ScNiRuP2 (space group I-4m2) | r2SCAN meta-GGA | mean Bader charge (Sc): 1.61 e | mean Bader charge (Ni): 0.04 e | mean Bader charge (Ru): -0.33 e | mean Bader charge (P): -0.66 e
Mo2N (space group Pmmn) | r2SCAN meta-GGA | mean Bader charge (Mo): 0.75 e | mean Bader charge (N): -1.49 e
trigonal Rb₃AgPu₂O₉ (space group P3̄m1, no. 164) | r2SCAN+U | mean Bader charge (Rb): 0.87 e | mean Bader charge (Ag): 0.86 e | mean Bader charge (Pu): 2.70 e | mean Bader charge (O): -0.98 e
tetragonal Mg₁₄CrVO₁₆ (space group P4/mmm, no. 123) | r2SCAN+U | mean Bader charge (Mg): 1.74 e | mean Bader charge (Cr): 1.43 e | mean Bader charge (V): 1.45 e | mean Bader charge (O): -1.71 e
C40H26K2O8 (space group C2/c) | r2SCAN+rVV10 | mean Bader charge (K): 0.90 e | mean Bader charge (H): 0.11 e | mean Bader charge (C): 0.14 e | mean Bader charge (O): -1.27 e
orthorhombic La₂Ir₃Ga₅ (space group Ibam, no. 72) | r2SCAN meta-GGA | mean Bader charge (La): 1.58 e | mean Bader charge (Ir): -1.33 e | mean Bader charge (Ga): 0.17 e
K2LaNpO6 (space group Fm-3m) | r2SCAN meta-GGA | mean Bader charge (K): 0.87 e | mean Bader charge (La): 2.17 e | mean Bader charge (Np): 2.93 e | mean Bader charge (O): -1.14 e
cubic HfTiMnCo (space group F4̄3m, no. 216) | r2SCAN meta-GGA | mean Bader charge (Hf): 1.21 e | mean Bader charge (Ti): 1.26 e | mean Bader charge (Mn): -1.11 e | mean Bader charge (Co): -1.36 e
orthorhombic RbTl₂MgF₅ (space group Immm, no. 71) | r2SCAN meta-GGA | mean Bader charge (Rb): 0.90 e | mean Bader charge (Tl): 0.83 e | mean Bader charge (Mg): 1.79 e | mean Bader charge (F): -0.87 e
orthorhombic CuAu₃Al₂ (space group Imma, no. 74) | r2SCAN meta-GGA | mean Bader charge (Cu): 0.32 e | mean Bader charge (Au): -1.38 e | mean Bader charge (Al): 1.91 e
tetragonal UNiC₂ (space group P4/nmm, no. 129) | r2SCAN meta-GGA | mean Bader charge (U): 1.86 e | mean Bader charge (Ni): 0.26 e | mean Bader charge (C): -1.06 e
orthorhombic LiRu₂O₄ (space group Pnma, no. 62) | r2SCAN meta-GGA | mean Bader charge (Li): 0.92 e | mean Bader charge (Ru): 1.64 e | mean Bader charge (O): -1.05 e
monoclinic K₂Pb₂TeSe₂ (space group C2/m, no. 12) | r2SCAN+rVV10 | mean Bader charge (K): 0.80 e | mean Bader charge (Pb): 0.77 e | mean Bader charge (Te): -1.10 e | mean Bader charge (Se): -1.02 e
monoclinic IrHBr₄ (space group C2/c, no. 15) | r2SCAN+rVV10 | mean Bader charge (Ir): 0.68 e | mean Bader charge (H): 0.28 e | mean Bader charge (Br): -0.24 e
monoclinic Ce₅SmN₆ (space group C2/m, no. 12) | r2SCAN meta-GGA | mean Bader charge (Ce): 1.77 e | mean Bader charge (Sm): 1.75 e | mean Bader charge (N): -1.77 e
orthorhombic Ba₂NiH₆ (space group Cmce, no. 64) | r2SCAN meta-GGA | mean Bader charge (Ba): 1.45 e | mean Bader charge (Ni): 0.22 e | mean Bader charge (H): -0.52 e
Sr2NiNbO6 (space group I4/m) | r2SCAN+U | mean Bader charge (Sr): 1.63 e | mean Bader charge (Ni): 1.50 e | mean Bader charge (Nb): 2.79 e | mean Bader charge (O): -1.26 e
trigonal IrCuZn (space group P3m1, no. 156) | r2SCAN meta-GGA | mean Bader charge (Ir): -0.43 e | mean Bader charge (Cu): 0.09 e | mean Bader charge (Zn): 0.34 e
rhombohedral Cu₆Zn₈Ge (space group R3̄, no. 148) | r2SCAN meta-GGA | mean Bader charge (Cu): -0.26 e | mean Bader charge (Zn): 0.21 e | mean Bader charge (Ge): -0.07 e
orthorhombic Nb₆PtC₄ (space group Cmcm, no. 63) | r2SCAN meta-GGA | mean Bader charge (Nb): 1.56 e | mean Bader charge (Pt): -1.85 e | mean Bader charge (C): -1.88 e
orthorhombic FrAlH₂ (space group Cmcm, no. 63) | r2SCAN meta-GGA | mean Bader charge (Fr): 0.80 e | mean Bader charge (Al): 0.83 e | mean Bader charge (H): -0.81 e
NiFe2Te2 (space group Ibam) | r2SCAN+rVV10 | mean Bader charge (Ni): -0.15 e | mean Bader charge (Fe): 0.49 e | mean Bader charge (Te): -0.42 e
monoclinic Na₃CrV₂Te₆ (space group C2/m, no. 12) | r2SCAN+rVV10 | mean Bader charge (Na): 0.84 e | mean Bader charge (Cr): 1.03 e | mean Bader charge (V): 1.18 e | mean Bader charge (Te): -0.98 e
monoclinic C₆H₁₆Cu₂F₄N₂O₆P₂ (space group P2₁/c, no. 14) | r2SCAN+rVV10 | mean Bader charge (N): -1.18 e | mean Bader charge (H): 0.21 e | mean Bader charge (Cu): 1.32 e | mean Bader charge (C): 0.12 e | mean Bader charge (P): 3.88 e | mean Bader charge (O): -1.49 e
rhombohedral K₂CdZr₃S₈ (space group R3m, no. 160) | r2SCAN+rVV10 | mean Bader charge (K): 0.85 e | mean Bader charge (Cd): 1.02 e | mean Bader charge (Zr): 2.23 e | mean Bader charge (S): -1.17 e
orthorhombic Y₂Pt₄Ga₅ (space group Fmmm, no. 69) | r2SCAN meta-GGA | mean Bader charge (Y): 1.81 e | mean Bader charge (Pt): -1.25 e | mean Bader charge (Ga): 0.27 e
orthorhombic V₆Cr₅Ru (space group Immm, no. 71) | r2SCAN meta-GGA | mean Bader charge (V): 0.58 e | mean Bader charge (Cr): -0.35 e | mean Bader charge (Ru): -1.69 e
tetragonal Sc₄AsS₄ (space group I4/m, no. 87) | r2SCAN meta-GGA | mean Bader charge (Sc): 1.76 e | mean Bader charge (As): -1.42 e | mean Bader charge (S): -1.40 e
cubic SrZr₃O₄F₆ (space group Fm3̄m, no. 225) | r2SCAN meta-GGA | mean Bader charge (Sr): 1.72 e | mean Bader charge (Zr): 2.77 e | mean Bader charge (O): -1.32 e | mean Bader charge (F): -0.79 e
tetragonal Ba₅Pt₂Ag (space group I4/mcm, no. 140) | r2SCAN meta-GGA | mean Bader charge (Ba): 1.00 e | mean Bader charge (Pt): -1.70 e | mean Bader charge (Ag): -1.59 e
orthorhombic RuPdZnGa (space group Pmmm, no. 47) | r2SCAN meta-GGA | mean Bader charge (Ru): -0.47 e | mean Bader charge (Pd): -0.52 e | mean Bader charge (Zn): 0.45 e | mean Bader charge (Ga): 0.53 e
triclinic C₂H₆KO₁₀P₂V₂ (space group P1̄, no. 2) | r2SCAN+U+rVV10 | mean Bader charge (K): 0.90 e | mean Bader charge (V): 2.26 e | mean Bader charge (H): 0.26 e | mean Bader charge (C): -0.69 e | mean Bader charge (P): 3.68 e | mean Bader charge (O): -1.29 e